[DFT-r2SCAN] TlAg2Ga3Al4S12 in P21: magnetic moment = 0.0 μB/atom
[DFT-r2SCAN] Ni2Te in P63/mmc: magnetic moment = 0.0 μB/atom
[DFT-r2SCAN] aluminum diboride (AlB2) in R-3m: magnetic moment = 0.0 μB/atom
[optB88-vdW] CuSbI in R-3m: magnetic moment = 0.0 μB/atom